MACE-MPA-0 (machine-learned potential) predicts that TiAlNb2O8 (space group #21) has an E_form of -2.89 eV per atom.
PET-OMAD-S (machine-learned potential) predicts that HfPdAgCd (space group #216) has an E_form of -0.33 eV per atom.
SevenNet-l3i5 (machine-learned potential) predicts that L12 CrNi3 has an E_form of -0.04 eV per atom.
r²SCAN predicts that MgRuIrGe (space group #216) has an E_form of -0.33 eV per atom.
r²SCAN+D3(BJ)-ATM gives Ba2CaTaS6 (space group C2/m) an E_form of -1.88 eV per atom.
PBEsol predicts that In6GaSbAs6 (space group #160) has an E_form of -0.19 eV per atom.
HSE06 predicts that TiCuAl4 (space group #156) (remark: doubtful: it includes the strain energy of another functional's geometry) has an E_form of -0.03 eV per atom.
r²SCAN+rVV10 gives ordered CaSe0.8Te0.2 (space group #87) an E_form of -2.23 eV per atom.